First-principles data

| compound | symmetry | method | calculated band gap [eV] | experiment |
|---|---|---|---|---|
| magnesium oxide | P4₂/mnm, no. 136 | HSE06@PBE | 5.05 | MgO (Fm-3m): band gap 7.7 eV (approximate) |